| Compound | Symmetry | Theory | Result |
|---|---|---|---|
| trigonal Fe-Rh compound Fe₂Rh₃ | P3̄m1 | r²SCAN | states at the Fermi level per eV per atom of its element (Fe 3d) 0.58; states at the Fermi level per eV per atom of its element (Rh 4d) 0.80 |
| LaRuSi | P4/nmm | r²SCAN | interband ε2 (3 eV) 14; interband ε2 (5 eV) 9.6 |
| Sr3TiV2O9 | C2 | HSE | calculated least direct gap 2.02 eV |
| Nd2OsO5 | I4/m | r²SCAN | electron mass (in the ab plane) 24 m_e; electron mass (along c) 0.32 m_e |
| tetragonal K₂SbF₆ | P4₂/mnm | r²SCAN | quadrupole coupling size (Sb) 35.8 MHz; highest NQR line (Sb) 10.2 MHz |
| orthorhombic titanium palladium antimonide (TiPd₈Sb₂) | Immm | r²SCAN | mean interband ε2 from 800 to 2500 nm 44 |
| rhombohedral MgInB₂O₆ | R3̄ | r²SCAN | states at the Fermi level per eV per atom of its element (In 5s) 0.007; states at the Fermi level per eV per atom of its element (In 5p) 0.014; states at the Fermi level per eV per atom of its element (B 2p) 0.016; states at the Fermi level per eV per atom of its element (O 2p) 0.49 |
| monoclinic NiTeSe | Cm | r2SCAN+rVV10 | absorption of a small sphere in water (400 to 700 nm) 19 μm²/μm³; absorption of a small sphere in water (700 to 1350 nm) 4.4 μm²/μm³ |